Calculated properties

At the evGW@r2SCAN level, BeK2O2 (I4/mmm) shows a calculated E_gap of 6.2 eV.